Computed values

Task: estimate the RPBE ΔSCF on r2SCAN+rVV10 geometries result for a surface Si atom (bonded to 3 Co and 3 Si, and to Cl of the adsorbate; 0.1 Å below the adsorbate-free surface's top heavy atom; one of 3 alike) beside reacted SnCl4 (split into Cl2Sn (on Co and Si) and 2 × Cl (on Co and Si)) on bare CoSi2(111), ending in a Si-Co-Si trilayer (coverage 0.91 per nm²) (remark: its lab check passed, but had no case like this; other products may be lower).
Answer: Si 2p3/2 core-level binding energy relative to EF (calibrated against one experimental peak) 99.75 eV and Si 2p3/2 core-level shift with respect to the substrate line 0.25 eV

Task: estimate the HSE06 ΔSCF on r2SCAN+rVV10 geometries result for a Si atom (in C3H9Si; bonded to 3 C, and to F of the surface) of reacted SiMe3Cl (split into C3H9Si (on F) and Cl (on Al)) on AlN(0001), with three F for every four top Al atoms (coverage 1.00 per nm²) (remark: its lab check passed, but had no case like this; the slab has an unscreened polarization field; the slab's own field lowers the top's lines by roughly 0.55 eV against the substrate's; other products may be lower).
Answer: BE(Si 2p3/2) relative to E_vac of the surface prior to adsorption (single-line experimental calibration) 107.21 eV

Task: estimate the r2SCAN ΔSCF on r2SCAN+rVV10 geometries result for a surface Si atom (bonded to 4 O, and to N of the adsorbate; 1.2 Å below the adsorbate-free surface's top heavy atom) beside intact adsorbed Hf(NEtMe)4 on amorphous SiO2 with 4.1 F atoms/nm² (coverage 0.69 per nm²) (remark: its lab check passed, but had no case like this; one small patch, and a learned potential made the glass; the surface is metastable, as it has a lower form).
Answer: BE(Si 2p3/2) relative to E_vac of the surface prior to adsorption (single-line experimental calibration) 109.04 eV, Si 2p3/2 core-level shift with respect to the substrate line -0.46 eV, initial-state contribution to the Si 2p3/2 core-level shift relative to the substrate peak 0.07 eV and final-state contribution to the Si 2p3/2 core-level shift relative to the substrate peak -0.53 eV

Q: What does PBEsol ΔSCF on r2SCAN+rVV10 geometries give for a Si atom (in SiH; bonded to H, and to 3 Co of the surface) of the adsorbed product of the step SiH3* → SiH2* + H* (earlier: SiH4 dissociates at its bond to H) on clean Co(0001) surface (coverage 1.19 per nm²) (remark: its lab check passed, but had no case like this; the product may have lower forms)?
A: The Si 2p3/2 core-level binding energy relative to EF (calibrated against one experimental peak) is 99.45 eV.

Task: estimate the PBEsol ΔSCF on r2SCAN+rVV10 geometries result for a Si atom (bonded to 2 C and 2 Cl, and to O of the surface) of intact adsorbed SiMe2Cl2 on amorphous HfO2 with a surface OH density of 6.7 nm⁻² (coverage 0.84 per nm²) (remark: its lab check passed, but had no case like this; one small patch, and a learned potential made the glass; at best metastable, as a reacted form is lower; a bond of the surface opens).
Answer: BE(Si 2p3/2) relative to E_vac of the surface prior to adsorption (single-line experimental calibration) 106.23 eV

Q: What does r2SCAN ΔSCF on r2SCAN+rVV10 geometries give for a Si atom (in SiH; bonded to H, and to 3 Pd of the surface; one of 2 alike) of reacted Si2H6 (split into 2 × SiH (on Pd) and 4 × H (on Pd)) on clean Pd(111) surface (coverage 0.95 per nm²) (remark: its lab check passed, but had no case like this; other products may be lower)?
A: The Si 2p3/2 core-level binding energy relative to EF (calibrated against one experimental peak) is 99.55 eV.

Task: estimate the r2SCAN ΔSCF on r2SCAN+rVV10 geometries result for a Si atom (bonded to H and 3 Cl) of intact adsorbed SiHCl3 on pristine (101) facet of anatase TiO2 (coverage 0.86 per nm²) (remark: its lab check passed, but had no case like this; at best metastable, as a reacted form is lower).
Answer: BE(Si 2p3/2) relative to E_vac of the surface prior to adsorption (single-line experimental calibration) 108.93 eV

Q: What does r2SCAN ΔSCF on r2SCAN+rVV10 geometries give for a Si atom (in C4H12NSi; bonded to N and 2 C, and to O of the surface) of reacted SiMe3(NMe2) (split into C4H12NSi (on Al and O) and CH3 (on Al)) on bare non-crystalline Al2O3 (coverage 0.90 per nm²) (remark: its lab check passed, but had no case like this; one small patch, and a learned potential made the glass; other products may be lower)?
A: The BE(Si 2p3/2) relative to E_vac of the surface prior to adsorption (single-line experimental calibration) is 107.38 eV.

Task: estimate the RPBE ΔSCF on r2SCAN+rVV10 geometries result for a surface Si atom (bonded to Si and 4 Ti, and to Ga of the adsorbate; level with the adsorbate-free surface's top heavy atom) beside reacted GaCl3 (split into Ga (on Si) and 3 × Cl (on Ti)) on bare C54-TiSi2(001) (coverage 0.64 per nm²) (remark: its lab check passed, but had no case like this; the thin slab distorts; the surface is metastable, as it has a lower form; other products may be lower).
Answer: Si 2p3/2 core-level binding energy relative to EF (calibrated against one experimental peak) 99.20 eV and Si 2p3/2 core-level shift with respect to the substrate line 0.12 eV

Task: estimate the r2SCAN ΔSCF on r2SCAN+rVV10 geometries result for a surface Si atom (bonded to 3 Si, and to S of the adsorbate; level with the adsorbate-free surface's top heavy atom) beside reacted atomic S (turned into SH (with H from the slab, on Si)) on H-terminated Si(111) (one H per top-layer Si atom) (coverage 0.87 per nm²) (remark: its lab check passed, but had no case like this; other products may be lower).
Answer: BE(Si 2p3/2) relative to E_vac of the surface prior to adsorption (single-line experimental calibration) 104.55 eV, Si 2p3/2 core-level shift with respect to the substrate line 0.55 eV, initial-state contribution to the Si 2p3/2 core-level shift relative to the substrate peak 0.37 eV and final-state contribution to the Si 2p3/2 core-level shift relative to the substrate peak 0.18 eV

Task: estimate the HSE06 ΔSCF on r2SCAN+rVV10 geometries result for a surface Si atom (bonded to 3 N, and to Xe of the adsorbate; 0.4 Å below the adsorbate-free surface's top heavy atom) beside reacted XeF2 (split into Xe (on Si) and 2 × F (on Si)) on bare (0001) β-Si3N4 (coverage 0.67 per nm²) (remark: its lab check passed, but had no case like this; the surface is metastable, as it has a lower form; other products may be lower; less sure, as electrons probably drifted into a level that the hole pulls down).
Answer: BE(Si 2p3/2) relative to E_vac of the surface prior to adsorption (single-line experimental calibration) 107.39 eV and Si 2p3/2 core-level shift with respect to the substrate line 0.58 eV

Q: What does PBEsol ΔSCF on r2SCAN+rVV10 geometries give for a Si atom (in H8NSi3; bonded to 3 H and N) of reacted trisilylamine (split into H8NSi3 (on Cu) and H (on Cu)) on clean Cu(100) surface (coverage 0.99 per nm²) (remark: its lab check passed, but had no case like this; other products may be lower)?
A: The Si 2p3/2 core-level binding energy relative to EF (calibrated against one experimental peak) is 100.97 eV.

Task: estimate the PBEsol ΔSCF on r2SCAN+rVV10 geometries result for a surface Si atom (bonded to 4 Ni and Si, and to C of the adsorbate; 0.1 Å above the adsorbate-free surface's top heavy atom; one of 2 alike) beside intact adsorbed CpH on pristine NiSi(010) in the Pnma setting with b as the smallest lattice parameter (coverage 0.89 per nm²) (remark: its lab check passed, but had no case like this; the thin slab distorts; the surface is metastable, as it has a lower form).
Answer: Si 2p3/2 core-level binding energy relative to EF (calibrated against one experimental peak) 99.46 eV and Si 2p3/2 core-level shift with respect to the substrate line -0.30 eV

Task: estimate the HSE06 ΔSCF on r2SCAN+rVV10 geometries result for a Si atom (in C3H9Si; bonded to 3 C, and to O of the surface) of reacted SiMe3Cl (split into C3H9Si (on O) and Cl (on Y)) on fluorinated bixbyite Y2O3(111) surface (3.1 bridging F/nm²) (coverage 0.52 per nm²) (remark: its lab check passed, but had no case like this; other products may be lower).
Answer: BE(Si 2p3/2) relative to E_vac of the surface prior to adsorption (single-line experimental calibration) 105.91 eV

Q: What does HSE06 ΔSCF on r2SCAN+rVV10 geometries give for a surface Si atom (bonded to Si and 2 Ge, and to Ru of the adsorbate; 0.4 Å below the adsorbate-free surface's top heavy atom) beside intact adsorbed Ru(EtCp)2 on clean p(2×2)-reconstructed Si0.5Ge0.5(100) surface with asymmetric dimers (coverage 0.82 per nm²) (remark: its lab check passed, but had no case like this; one random arrangement of the alloy; partly dissociated, with a bond stretched by over 18%)?
A: The BE(Si 2p3/2) relative to E_vac of the surface prior to adsorption (single-line experimental calibration) is 104.21 eV and the Si 2p3/2 core-level shift with respect to the substrate line is -0.01 eV.

Task: estimate the HSE06 ΔSCF on r2SCAN+rVV10 geometries result for a surface Si atom (bonded to 3 C, and to Cl of the adsorbate; 0.1 Å below the adsorbate-free surface's top heavy atom; one of 2 alike) beside reacted SiH2Cl2 (split into ClH2Si (on C and Si) and Cl (on Si)) on bare (11-20) face of 4H-SiC (coverage 0.93 per nm²) (remark: its lab check passed, but had no case like this; other products may be lower).
Answer: BE(Si 2p3/2) relative to E_vac of the surface prior to adsorption (single-line experimental calibration) 105.97 eV and Si 2p3/2 core-level shift with respect to the substrate line 0.41 eV

Task: estimate the RPBE ΔSCF on r2SCAN+rVV10 geometries result for a Si atom (bonded to 3 O and C) of intact adsorbed Si(nPr)(OMe)3 on Ru(0001), with a quarter layer of O in hcp hollows (2×2) (coverage 0.57 per nm²) (remark: its lab check passed, but had no case like this).
Answer: Si 2p3/2 core-level binding energy relative to EF (calibrated against one experimental peak) 102.18 eV

Q: What does r2SCAN ΔSCF on r2SCAN+rVV10 geometries give for a Si atom (in ClH2Si; bonded to 2 H and Cl, and to As of the surface) of reacted SiH2Cl2 (split into ClH2Si (on As) and Cl (on Ga)) on clean In0.5Ga0.5As(110) (coverage 0.69 per nm²) (remark: its lab check passed, but had no case like this; the alloy is an ordered stand-in; other products may be lower)?
A: The BE(Si 2p3/2) relative to E_vac of the surface prior to adsorption (single-line experimental calibration) is 106.31 eV.

Task: estimate the PBEsol ΔSCF on r2SCAN+rVV10 geometries result for a Si atom (in SiH2; bonded to 2 H, and to N of the surface) of the adsorbed product of the step SiH3* → SiH2* + H* (earlier: SiH3(NiPr2) dissociates at its bond to NiPr2) on clean TiN(100) (coverage 0.86 per nm²) (remark: its lab check passed, but had no case like this; the product may have lower forms).
Answer: Si 2p3/2 core-level binding energy relative to EF (calibrated against one experimental peak) 100.53 eV

Q: What does r2SCAN ΔSCF on r2SCAN+rVV10 geometries give for a Si atom (in C3H9Si; bonded to 3 C, and to 3 Ta of the surface) of the adsorbed product of the step SiHMe3 → SiMe3* + H* on clean Ta(110) surface (coverage 0.81 per nm²) (remark: its lab check passed, but had no case like this; the product may have lower forms)?
A: The Si 2p3/2 core-level binding energy relative to EF (calibrated against one experimental peak) is 99.79 eV.